compound  system  theory  energy of the HOMO with the atoms 0.5 Å apart [eV]  energy of the HOMO with the atoms 0.6 Å apart [eV]  energy of the HOMO with the atoms 0.7 Å apart [eV]  energy of the HOMO with the atoms 0.8 Å apart [eV]  energy of the HOMO with the atoms 0.9 Å apart [eV]  energy of the HOMO with the atoms 1 Å apart [eV]
an isolated pair of neutral Cl and V atoms  lowest electronic state found  scalar-relativistic r²SCAN  -5.60  -5.72  -5.77  -5.25  -4.52  -4.25